{"compound": "Ta2ZrN3", "space_group": "P-62m", "method": "PBE", "a-axis length [Å]": 5.286, "cell length c [Å]": 2.954, "crystal density [g/cm^3]": 11.50, "⟨d_NN⟩ [Å]": 2.156, "closest atom–atom distance [Å]": 2.143}
{"compound": "Mg2LaTaO6", "space_group": "R-3", "system": "Ba substituting for La, 1 in 4", "method": "PBEsol", "a-axis length [Å]": 5.602, "cell length c [Å]": 14.33, "average bond length at the dopant site (6 nearest neighbors) [Å]": 2.599, "volumetric strain based on volume per atom [%]": 1.667}
{"compound": "ZrN", "space_group": "P63/mmc", "method": "PBEsol", "a-axis length [Å]": 3.163, "cell length c [Å]": 5.437, "crystal density [g/cm^3]": 7.418, "⟨d_NN⟩ [Å]": 2.277, "closest atom–atom distance [Å]": 2.277, "measured": "ZrN (Fm-3m): density = 7.35 g/cm³ (theoretical full density)"}
{"compound": "B2 PdMn", "space_group": "Pm3̄m", "system": "cobalt-on-manganese substitution (Co_{Mn}), 1 of 16 replaced", "method": "PBE", "a-axis length [Å]": 3.099, "average bond length at the dopant site (8 nearest neighbors) [Å]": 2.660, "volumetric strain based on volume per atom [%]": -0.761}
{"compound": "silica", "space_group": "P1", "system": "nitrogen-on-oxygen substitution (N_{O}) (site 3 of 8), 1 of 16 replaced", "method": "PBE", "a-axis length [Å]": 4.961, "unit cell dimension b [Å]": 7.219, "cell length c [Å]": 7.106, "average bond length at the dopant site (2 nearest neighbors) [Å]": 1.703, "volumetric strain based on volume per atom [%]": 0.720}
{"compound": "SrZrNb₂O₈", "space_group": "C2", "method": "PBE", "a-axis length [Å]": 7.140, "unit cell dimension b [Å]": 11.20, "cell length c [Å]": 5.120}
{"compound": "Zr₄Co₇Si₆", "space_group": "Im3̄m", "system": "tungsten-on-zirconium substitution (W_{Zr}), 1 of 8 replaced", "method": "r2SCAN", "a-axis length [Å]": 7.662, "average bond length at the dopant site (12 nearest neighbors) [Å]": 2.692, "volumetric strain based on volume per atom [%]": -1.210}
{"compound": "InGaAlSb₃", "space_group": "P3m1", "method": "PBEsol", "a-axis length [Å]": 4.431, "cell length c [Å]": 10.88}
{"compound": "HfSSe", "space_group": "P3m1", "system": "tellurium-on-selenium substitution (Te_{Se}) (site 1 of 3), 1 of 12 replaced", "method": "PBE+D3(BJ)", "a-axis length [Å]": 3.669, "cell length c [Å]": 17.88, "average bond length at the dopant site (3 nearest neighbors) [Å]": 2.863, "volumetric strain based on volume per atom [%]": 0.888}
{"compound": "cobalt aluminide", "space_group": "P2₁3", "method": "PBE", "a-axis length [Å]": 4.591}
{"compound": "Cd₅S₃Se₂", "space_group": "R3m", "method": "PBEsol", "a-axis length [Å]": 4.188, "cell length c [Å]": 51.38}
{"compound": "cobalt(II) selenide", "space_group": "P3̄m1", "system": "copper-on-cobalt substitution (Cu_{Co}), 1 of 18 replaced", "method": "PBEsol", "a-axis length [Å]": 3.572, "cell length c [Å]": 5.098, "average bond length at the dopant site (8 nearest neighbors) [Å]": 2.501, "volumetric strain based on volume per atom [%]": 1.137}
{"compound": "Mg₂GeSiO₆", "space_group": "R3", "system": "antimony-on-germanium substitution (Sb_{Ge}), 1 of 4 replaced", "method": "PBE", "a-axis length [Å]": 4.969, "cell length c [Å]": 13.76, "average bond length at the dopant site (6 nearest neighbors) [Å]": 2.116, "volumetric strain based on volume per atom [%]": 2.698}
{"compound": "InGaSTe", "space_group": "Pmn2₁", "method": "PBEsol", "a-axis length [Å]": 4.076, "unit cell dimension b [Å]": 10.64, "cell length c [Å]": 4.619, "crystal density [g/cm^3]": 5.703, "⟨d_NN⟩ [Å]": 2.590, "closest atom–atom distance [Å]": 2.522}
{"compound": "rock-salt barium telluride", "space_group": "Fm3̄m", "method": "PBE", "a-axis length [Å]": 7.073, "crystal density [g/cm^3]": 4.972, "⟨d_NN⟩ [Å]": 3.537, "closest atom–atom distance [Å]": 3.537, "measured": "a = 6.99 Å (rock-salt, 298 K), density = 5.13 g/cm³ (298 K)"}
{"compound": "SbO2F", "space_group": "P42/mmc", "method": "PBEsol", "a-axis length [Å]": 3.958, "cell length c [Å]": 7.626, "crystal density [g/cm^3]": 4.802, "⟨d_NN⟩ [Å]": 1.943, "mean interatomic distance between antimony and its 6 nearest neighbouring atoms [Å]": 1.955}